Calculations on VW<sub>2</sub>CN<sub>2</sub> [Amm2, #38] with BLYP (remark: doubtful: it includes the strain energy of another functional's geometry) yield an energy of formation of -0.47 eV/atom.
With GGA-PBEsol, we obtain for Mn3FeNi2 [P4/mmm] (+3% biaxial strain in the (110) plane, other dimensions held) a calculated band gap of 0.00 eV.
With LDA, we obtain for L12 Ni<sub>3</sub>Ge [Pm-3m, #221] (ε<sub>biax</sub> = -4.5% in the (111) plane) a lowest optical phonon at the zone centre (negative if imaginary) of 166.3 cm⁻¹.
With SOGGA, we obtain for LiAg<sub>3</sub>Sr<sub>4</sub>As<sub>4</sub> [I-42m, #121] a calculated band gap of 0.00 eV.
Calculations on CaIn4Sb2 [C2/m] with GGA-PBEsol yield a density of 6.719 g/cm³, a mean distance to the nearest neighbour of 3.167 Å, a lattice constant a of 10.88 Å, a lattice constant b of 4.154 Å, a lattice constant c of 8.277 Å and a β of the conventional cell of 101.1 °.
With r²SCAN, we obtain for B1 hafnium monocarbide (ε<sub>biax</sub> = +3% in the (111) plane) a lowest optical phonon at the zone centre (negative if imaginary) of 358.6 cm⁻¹.
Calculations on KLi<sub>6</sub>AsO<sub>6</sub> [R-3m, #166] with LDA yield a calculated band gap of 2.88 eV.
Calculations on aluminum nitride (AlN) [R3m, #160] with r²SCAN yield an energy of formation of -1.62 eV/atom. Experiment gives AlN (P63mc) a formation enthalpy of -80 kcal/mol (291 K).
Calculations on Y<sub>2</sub>Pt<sub>2</sub>Au [Immm, #71] with GGA-PBEsol yield a lowest optical phonon at the zone centre (negative if imaginary) of 63.18 cm⁻¹, an electron-phonon coupling constant λ of 0.327 and an electrons' mean free path at 300 K of 8.667 nm.
Calculations on SiSn [P6<sub>3</sub>mc, #186] (ε<sub>biax</sub> = +1% in the (0001) plane) with r2SCANh yield a calculated smallest direct gap of 0.892 eV, an energy relative to the unstrained cell of 2.601 meV/atom and a mean in-plane stress, positive in tension of 1.518 GPa.
With GGA-PBEsol, we obtain for Nd<sub>3</sub>SiN [Pm-3m, #221] a density of 7.309 g/cm³, a mean distance to the nearest neighbour of 2.577 Å, a lattice constant a of 4.760 Å and a mean distance from the Si site to its 12 nearest neighbours of 3.366 Å.
Calculations on In<sub>2</sub>GaAlSe<sub>4</sub> [C2, #5] with evGW0@r2SCAN yield a calculated smallest direct gap of 2.631 eV.